We ran HSE06 on BiAuO2 [P21/m] and found that its net spin moment is 0.00 μ_B/atom.
When TbNiGe [Pnma, No. 62] is calculated with r2SCAN (remark: 4f moments left out), the net spin moment is 0.00 μ_B/atom.
We ran r2SCAN on BaPt₃Ga₂ [P6/mmm, No. 191] and found that its net spin moment is 0.00 μ_B/atom.
When Fe₅Co₂ [C2/m, No. 12] is calculated with r2SCAN, the net spin moment is 2.45 μ_B/atom.
When La₅AsS₄ [I4/mmm, No. 139] is calculated with r2SCAN+rVV10, the net spin moment is 0.00 μ_B/atom.
We ran r2SCAN on ThIrH3 [P21/m] and found that its net spin moment is 0.00 μ_B/atom.
We ran r2SCAN on Y4CoGa3 [Pmm2] and found that its net spin moment is 0.13 μ_B/atom.
We ran r2SCAN on CsNdZnSe₃ [Cmcm, No. 63] (remark: 4f moments left out) and found that its net spin moment is 0.00 μ_B/atom.